DFT results

1. TaNiSr4O8 (No. 65): r²SCAN+U shifted to the HSE06 gap long-wavelength refractive index 2.09, ε_inf 4.37, 589 nm refractive index 2.30, long-wavelength birefringence 0.078, birefringence value (Δn) at λ = 589 nm 0.024, absorption threshold for vertical transitions at α = 1 μm⁻¹ 2.26 eV
2. FeV2(PO4)3 (P-1): r²SCAN+U shifted to the HSE06 gap long-wavelength refractive index 2.02, ε_inf 4.09, 589 nm refractive index 1.33, long-wavelength birefringence 0.236, birefringence value (Δn) at λ = 589 nm 0.890, absorption threshold for vertical transitions at α = 1 μm⁻¹ 1.43 eV
3. NaCuNpTe3 (Cmcm): r²SCAN+rVV10 shifted to the HSE06 gap long-wavelength refractive index 3.08, ε_inf 9.48, 589 nm refractive index 3.13, long-wavelength birefringence 0.355, birefringence value (Δn) at λ = 589 nm 0.483, absorption threshold for vertical transitions at α = 1 μm⁻¹ 1.43 eV
4. Li8RhO6 (R-3): r²SCAN shifted to the HSE06 gap long-wavelength refractive index 2.11, ε_inf 4.43, 589 nm refractive index 1.85, long-wavelength birefringence 0.230, birefringence value (Δn) at λ = 589 nm 1.168, absorption threshold for vertical transitions at α = 1 μm⁻¹ 1.79 eV